First-principles data

Pd2ZrSn (space group Fm-3m)
functional: r2SCAN
remark: elastically unstable
single-crystal elastic constant C11: 153 GPa
single-crystal elastic constant C12: 158 GPa
single-crystal elastic constant C44: 67.4 GPa

Ca6IrPt (space group P-31c)
functional: r2SCAN
(ρλ)_max (worst transport axis): 36.5 ×10⁻¹⁶ Ω m²

YSc6Zr (space group P-6m2)
functional: r2SCAN
magnetic moment per atom: 0.55 μ_B/atom

Mg3In5 (space group I4/mmm)
functional: r2SCAN
shear elastic modulus: 15.8 GPa
Young's modulus: 42.4 GPa
Poisson coefficient: 0.35
ρ: 5.71 g/cm^3
bulk modulus −V(∂P/∂V): 45.7 GPa
A^U: 0.21

Y6Cu5Ag (space group Cmmm)
functional: r2SCAN
(ρλ)_max (worst transport axis): 14.0 ×10⁻¹⁶ Ω m²

SrMg30CrO32 (space group P4/mmm)
functional: r²SCAN+U shifted to the HSE06 gap
long-wavelength limit of the optical refractive index n∞: 1.71
high-frequency dielectric constant ε∞: 2.92
refractive index at 589 nm: 1.73
static electronic birefringence: 0.005
birefringence value (Δn) at λ = 589 nm: 0.005
direct absorption edge (α = 1 μm⁻¹): 6.39 eV

Li3SmTb2Te6 (space group C2/m)
functional: r²SCAN+rVV10
VB1–VB2 splitting: 0.00 eV

BiGeTe3 (space group C2/m)
functional: r²SCAN+rVV10
incompressibility: 31 GPa

TlRu2O8 (space group C2/m)
functional: r2SCAN
magnetic moment per atom: 0.09 μ_B/atom

MgZn4Al (space group Immm)
functional: r2SCAN
DOS at EF: 0.28 per eV per atom

CsLaMo2O8 (space group P-3m1)
functional: r²SCAN shifted to the HSE06 gap
long-wavelength limit of the optical refractive index n∞: 1.75
high-frequency dielectric constant ε∞: 3.07
refractive index at 589 nm: 1.79
static electronic birefringence: 0.038
birefringence value (Δn) at λ = 589 nm: 0.039
Abbe number: 31

C13H8AgF3N4O3S2 (space group P-1)
functional: r²SCAN+rVV10
mean atomic volume: 11.0 Å³ per atom